First-principles data

Formula, Symmetry, Case, Method, Remark, Result
Al3Li, Pm-3m, Cl at a vacancy of Al near Al on Li's site, RPBE, not checked against measurements; may not be converged with the cell's size, formation energy relative to that of off-center Cl on Li's site -0.87 eV
Cl/Si0.5Ge0.5(100)-(2×1) at a coverage of 1 Cl per dimer atom, -, "one impact of a neutral 50 eV Ar atom, impinging along the normal 0.1 Å from the top atom (Cl), path 0.10 Å from Cl raised 2.0 Å above the top and 0.75 Å from Ge at the top, 0 K substrate", r2SCAN molecular dynamics, "not checked against measurements; the slab is thin for this impact; one trajectory, not a mean", "reflected Ar kinetic energy 1.42 eV; retained energy fraction of reflected Ar 2.8 %; polar emission angle of reflected argon, measured from the target normal 43 °; θ_scat of reflected Ar (measured from the incident direction) 137 °"
"SiH2(NEt2)2 adsorbed on Ge(100)-(2×1), with one OH and one H on each dimer, and every OH on the same side of the row", -, "coverage 0.39 per nm², reacted: split into SiC8H22N2O (with OH from the surface, unbound) and H (on Ge), 1 Si-H bond opened", HSE06-D3//r2SCAN+rVV10, not checked against measurements; other products may be lower, "adsorption energy with surface reaction, referenced to the gas-phase molecule (exothermic negative) -1.92 eV"
Ta at the symmetric Σ9 (114)[1-10] tilt GB in Rh (fcc), -, "sitting substitutionally on Rh positions, solute excess counted as 0.82 solute atoms per nm²", r2SCAN + Landauer transport, this method missed its lab check on pure metals' clean boundaries; may not be converged, additional specific resistance due to the solute 0.039 fΩ m²; specific resistance (resistance × area) 0.449 fΩ m²; average electron reflection coefficient 51.6 %; G/A (Landauer) 1.149 ×10¹⁵ S/m²
diamond cubic Si, Fd-3m, "Te on Si's site next to Te on Si's site, charge +1, spin 1/2, about C3v symmetry, nucleus: Te with 3 Si at 2.56 to 2.57 Å, part of the defect, 2.56 Å from the atom with the most spin", r2SCAN on HSE06 geometries, probably depends on the cell's size; the isotropic part lacks core polarization; in a test radical the isotropic part was over 25% off the all-electron value, isotropic ¹²⁵Te hyperfine coupling a -1780 MHz; anisotropic ¹²⁵Te hyperfine constant b (A∥ = a + 2b) -50.0 MHz
bixbyite indium sesquioxide, Ia-3, "Au_{In} defect, charge +1, spin 1/2, on the In site with 6 O at a mean 2.18 Å, about Ci symmetry, nucleus: In with 6 O at 2.12 to 2.27 Å, 3.38 Å from the atom with the most spin, mean of 2 alike", DD-PBE0 on HSE06 geometries, this charge is never the stable one, net spin within the atom's Voronoi cell -0.001 electrons
a (110) superlattice of perovskite SrTiO3 and CaTiO3, -, "1 and 3 cation planes in turn, stress-free, space group Pcc2, pseudocubic axes a ≤ b", DFT (LDA), "the same calculation in r2SCAN+rVV10 missed its lab check; the cell is polar, so this may be a frozen ferroelectric's response; omits the quantum motion that keeps real SrTiO3 non-polar", a-axis soft-mode frequency 87 cm⁻¹; frequency of the soft mode polarized along b 87 cm⁻¹; ω_soft (E ∥ c) 95 cm⁻¹; relative weight of the soft mode in the phonon part of the permittivity (E ∥ a) 0.13; relative contribution of the soft mode to the lattice dielectric constant along b 0.13; soft-mode fraction of the ionic dielectric constant along c 0.38
scandium trialuminide, Pm-3m, "L1_2 structure, equibiaxial tension in the (110) plane with equal in-plane strains, free along the normal", DFT-r2SCAN, past the first instability in r2SCAN, out-of-plane strain at 14% biaxial strain -3.6 %; out-of-plane strain at 16% biaxial strain -4.0 %; out-of-plane strain at 18% biaxial strain -4.3 %; out-of-plane strain at 20% biaxial strain -4.6 %; out-of-plane strain at 22% biaxial strain -5.0 %; out-of-plane strain at 24% biaxial strain -5.3 %